Simulation summary

compound, space group, system, functional, remark, volume [Å³ per atom]
In2GaAlSb4, No. 6, -, PET-OMat-S (machine-learned potential), -, 33
W4S4Se3Te, Pm, -, r²SCAN+D3(BJ), -, 20
ordered ZrS0.5Se1.5, No. 164, -, GFN1-xTB (tight binding), doubtful: it relaxed to a cell whose proportions differ from the given one's by over 8%, 23
CaBrCl, No. 18, superlattice with a 2 + 2 repeat, GGA-PBEsol, -, 30
CdHgSe2, P3m1, 3 + 3 superlattice, Stillinger-Weber (force field), -, 28
CsK3Cd2Hg2Sb4, No. 10, superlattice with a 2 + 2 repeat, GGA-PBE, -, 38
FePdPt2, P4/mmm, -, EAM (force field), -, 14
Lu2PBi, No. 166, -, PET-OMat-S (machine-learned potential), -, 25